DFT results

revTPSS predicts that the (10-10) surface of hexagonal diamond Si [P63/mmc] (6.6 Å film, hydrogen-capped) has a calculated direct band gap of 1.066 eV. Experimentally, bulk Si (Fd-3m) has a smallest direct gap of 3.4 eV (298 K, at Γ).